DFT results

Formula & Space group & Method & Electron-phonon coupling λ in r2SCAN \\
\hline
ZrPd$_{2}$Be$_{3}$ & P6/mmm & linear response in r2SCAN & 1.35 \\